Calculated properties

According to DFT (PBEsol), monoclinic FeCo₂Pt₅Ni₂ (P2/m) has a lowest optical phonon frequency at Γ (imaginary shown as negative) of 54.02 cm⁻¹. According to MACE-MPA-0 (machine-learned potential), tetragonal MgMn₂Rh₃ (P4/mmm) has a lowest optical phonon frequency at Γ (imaginary shown as negative) of 100.0 cm⁻¹. According to PET-OMAD-S+D3(BJ) (machine-learned potential), monoclinic ZrSn₄S₁₀ (C2/m) has a lowest optical phonon frequency at Γ (imaginary shown as negative) of 50.42 cm⁻¹. According to DFT (r2SCAN), trigonal Co₂NiCu₃ (P3m1) has a lowest optical phonon frequency at Γ (imaginary shown as negative) of 57.30 cm⁻¹. At the PET-OMat-S (machine-learned potential) level, rhombohedral LaFe₂Si (R3m) shows a lowest optical phonon frequency at Γ (imaginary shown as negative) of 99.75 cm⁻¹. At the DFT (PBEsol) level, Hf3Pd5 (P4/mmm) shows a lowest optical phonon frequency at Γ (imaginary shown as negative) of 53.90 cm⁻¹. At the DFT (PBEsol) level, CaY2Cu6 (P6/mmm) shows a lowest optical phonon frequency at Γ (imaginary shown as negative) of 95.54 cm⁻¹. According to PET-MAD-S 1.6 (machine-learned potential), orthorhombic Ti₂Mo₂CN (Imm2) has a lowest optical phonon frequency at Γ (imaginary shown as negative) of 178.7 cm⁻¹. According to DFT (PBEsol), orthorhombic Ag₂SnSeTe₂ (Cmc2₁) has a lowest optical phonon frequency at Γ (imaginary shown as negative) of 20.94 cm⁻¹. At the DFT (PBEsol) level, orthorhombic BaCa₂Au₂ (Cmc2₁) shows a lowest optical phonon frequency at Γ (imaginary shown as negative) of 32.42 cm⁻¹. According to DFT (PBEsol), MnRhCoZn (F-43m) has a lowest optical phonon frequency at Γ (imaginary shown as negative) of 197.6 cm⁻¹. According to MACE-MPA-0 (machine-learned potential), tetragonal Ta₂MoMn (P4/mmm) has a lowest optical phonon frequency at Γ (imaginary shown as negative) of 102.4 cm⁻¹. According to PET-OMat-S (machine-learned potential), rhombohedral CoPtNi₃ (R3m) has a lowest optical phonon frequency at Γ (imaginary shown as negative) of 64.68 cm⁻¹. According to DFT (PBEsol), Y3Au5 (P-62m) has a lowest optical phonon frequency at Γ (imaginary shown as negative) of 31.42 cm⁻¹. At the PET-OMAD-S (machine-learned potential) level, tetragonal Ag₃Cu (P4/nmm) shows a lowest optical phonon frequency at Γ (imaginary shown as negative) of 51.12 cm⁻¹. According to DFT (PBEsol), trigonal NaLiTa₂S₄ (P-3m1) has a lowest optical phonon frequency at Γ (imaginary shown as negative) of 45.03 cm⁻¹.